With HSE06, we obtain for V2Ag in Fmmm (remark: without LO-TO splitting) a highest phonon wavenumber at q = 0 (without LO–TO splitting) of 319 cm⁻¹.
With PBEsol, we obtain for rock-salt SrTe in Fm-3m an ω_max(Γ) of the simulation cell of 128.2 cm⁻¹.